formula; system; functional; remark; result
the aqueous conversion of [Co(H3SiO4)(OH)(H2O)4]⁺ (octahedral, singlet, ligand bound by 1 O, protonated at O ×3) to [Co(H3SiO4)(OH)(H2O)3]⁺ (trigonal bipyramidal, quintet, ligand bound by 1 O, protonated at O ×3); "balanced by liquid water; ligand, in any protonation state: silicate"; PBE0-D3(BJ)/SMD//B3LYP-D4 with no outer waters; not checked against measurements; change in standard Gibbs free energy at 25 °C -30.5 kJ mol⁻¹
O vacancy near the interface of SiO2 on the polar faces of Al0.25Ga0.75N; amorphous SiO2 on Al0.25Ga0.75N(000-1) (N face), interface no. 2, 2.7 Å from the interface into the SiO2, site with 2 Si nearest neighbours; HISS; "one site in one model; includes a wider rearrangement of the stack; not converged with the cell's size; the same calculation in HSE06 missed its lab check"; Fermi level position above the Al0.25Ga0.75N VBM where the stable charge state changes between +2 and 0 3.92 eV
a regular Si-O bond near the interface of HfO2 on Si(001); 0.4 Å into the Si from interface 1, the upper (001) face of Si against HfO2, total charge 0, reaction: among the atoms of Si-O + HF, a step that breaks Si-O, Hf-O, O-Hf, O-H, Hf-F, Hf-O, O-Hf, Hf-O and Hf-F and forms Si-F, O-H, O-Hf, O-Hf, Hf-O, Hf-O and O-Hf; r2SCAN+rVV10; "one path at one site in one model; a more direct path may be much lower; may include a change elsewhere in the stack; not checked against measurements"; energy of the transition state with respect to the neutral site plus free HF 1.49 eV
gaseous AsH2(NEt2); name: (diethylamino)arsine; binary-encounter-Bethe (BEB) theory on Hartree-Fock orbitals with an ωB97M-V threshold; this method missed its lab check; total electron ionization (EI) cross-section maximum 17.5 Å²
β-phase Si3N4(0001), clean and reconstructed; one impact of a neutral 25 eV Ar atom, perpendicular impact, aimed 1.78 Å laterally from a N atom 0.8 Å beneath the top and 0.46 Å from a Si atom 1.9 Å beneath the top, 0 K slab, at the instant of greatest force on the projectile; r2SCAN+rVV10 on r2SCAN geometries; "not checked against measurements; one trajectory, not a mean"; potential energy change ΔE_pot from the resting slab and far-off projectile 14.08 eV
second transition-state structure of Si-N bond rupture in aqueous Si(NH2)F2-N(SiH3)2 (Si₃N₄ cluster) by HF2⁻ plus NH4⁺; "3 further explicit waters, etchant at 1 mol/L, its parts already together, associative path; at this point: H transfer"; ωB97M-V/SMD//B3LYP-D4; -; "Wiberg bond index of the Si–N bond to the leaving group 0.75; central Si atomic charge (IAO) 1.92 e; net atomic charge of the leaving N from IAO population analysis -1.32 e"
zinc-blende GaP; phosphorus vacancy defect next to silicon substituting for gallium (Vac_P–Si_Ga), charge -1, spin 1/2, about C1 symmetry, nucleus: Si with 3 P at 2.32 to 2.36 Å, part of the defect, 3.49 Å from the atom with the most spin; HSE06; a lower, rearranged state exists; "spin density integrated over the atom's Voronoi cell 0.047 electrons; site-projected net spin of s character (PAW sphere) 0.011 electrons; site-projected net spin of p character (PAW sphere) 0.006 electrons; d-orbital spin population in the atom's PAW sphere 0.001 electrons"
(-111)-oriented monoclinic HfO2 with a hydroxylated surface holding 2.3 terminal OH, 2.3 bridged OH and 2.3 H2O per square nanometre; "Br atom (bonded to Hf of the surface; accepting 2 H bonds from O) of reacted HBr (split into Br (on Hf) and H (on O)), coverage = 0.76/nm2"; HSE06 ΔSCF on r2SCAN+rVV10 geometries; "not checked against measurements; other products may be lower"; Br 3d5/2 core-electron binding energy shift (ΔCEBE) relative to Br bound to H in an isolated HBr molecule -4.06 eV
decomposition of TaI2* to TaI* + I* over aluminum-terminated Al3Ta(110) with preadsorbed carbon (9.3 atoms/nm²); cell cross-section 1.4 nm^2; harmonic transition-state theory on optB88-vdW//rev-vdW-DF2; "the same calculation in rev-vdW-DF2 missed its lab check on clean surfaces' barriers; the surface itself rearranges; the layer rearranges into a lower form than its reference; the layer has a lower arrangement that the search missed; counts from the reactant's rearranged layer; the top may be too high, as its layer is in a higher form than the reactant's; the search may have missed a lower arrangement of the layer; may include a further rebuilding of the surface"; lg(k_rev/s⁻¹) at 300 °C, site-normalised, unit coverages 2.5
a-InGaZnO (In:Ga:Zn = 2:1:3); O atom (bonded to 1 In and 3 Zn at 1.90 to 2.20 Å), defect-free, melt-quenched sample 3; HSE06 on r2SCAN geometries; "such values missed their lab check; a learned potential made the glass"; ¹⁷O quadrupolar coupling constant C_Q -1.96 MHz
a-InGaZnO (In:Ga:Zn = 2:1:1); "Zn atom (bonded to 4 O; to 5 O without the defect; 3.56 Å from the defect) at an O vacancy holding one H (charge -1; as H on metal; the missing O was bonded to 2 In and 1 Ga; nearest metals In at 2.0 Å, In at 2.1 Å, Ga at 2.1 Å, Zn at 2.7 Å and Zn at 3.2 Å)"; LAK on r2SCAN geometries; "such values missed their lab check; a learned potential made the glass; it may ionize in a larger cell; metals trap two of the electrons, and in HSE06 such forms are almost never as stable as charge +1"; nuclear quadrupole coupling constant C_Q of ⁶⁷Zn 39.2 MHz
O-precovered Ir(211) (7.7 O per nm²) with adsorbed Ir(CH2CHCH2)3; cell cross-section 1.82 nm^2; RPBE//rev-vdW-DF2; "the same calculation in rev-vdW-DF2 missed its lab check on clean surfaces; it binds differently on the clean surface"; change in adsorption energy relative to the clean surface (positive = weaker binding) 2.76 eV
F_O in amorphous In-Ga-Zn-O (In:Ga:Zn = 1:3:2); for EF at the conduction band minimum and ½F2 and ½O2 reservoirs, at the oxygen site formerly bound to gallium at 1.84 and 1.85 Å and zinc at 1.99 Å; r2SCAN; "a learned potential made the glass; not checked against measurements; one site in one model; it settled at another place or with other bonds"; E_f (q = +1) -0.86 eV
fourth transition state in the aqueous cleavage of the Si-N bond of SiCl(OH)2-NHSiH3 (a cluster model of nitride with leftover Cl) by HF with H3PO4; "3 further explicit waters, etchant at 1 mol/L, its parts already together, associative path; at this point: Si-O breaks"; B3LYP-D4/C-PCM; -; "r(Si–N_leaving) 1.910 Å; imaginary-mode frequency νi (magnitude) 48 cm-1"
zinc-blende SiC; tungsten substituting for silicon (W_Si), net spin moment: 0 μB for charge +2, 1 μB for charge +1; HISS; such values missed their lab check; "relaxation energy in charge state +2, from the equilibrium geometry of charge state +1 0.37 eV; Huang-Rhys parameter for charge state +2, from the relaxed geometry of charge state +1 4.2; ħΩ (charge +2, +2/+1 configuration coordinate) 81 meV; relaxation energy in charge state +1, from the equilibrium geometry of charge state +2 0.37 eV; Huang-Rhys parameter for charge state +1, from the relaxed geometry of charge state +2 4.2; ħΩ (charge +1, +2/+1 configuration coordinate) 80 meV"
TiSi2(C54)(001), rearranged from the bare surface, at 5.1 adsorbed S per nm²; 1.57 nm^2 surface supercell; r2SCAN+rVV10; "a rebuilt layer, which a real surface needn't reach; from a provisional projection"; "mean sulfur–titanium ICOHP for newly added sulfur bonded to 2 silicon and 2 titanium -1.12 eV; mean ICOBI(S–Ti) bond order, added S bonded to 2 Si and 2 Ti 0.26; S–Si ICOHP averaged over added S coordinated to 2 Si and 2 Ti -4.86 eV; mean Si–S bond order ICOBI for added S bonded to 2 Si and 2 Ti 0.67"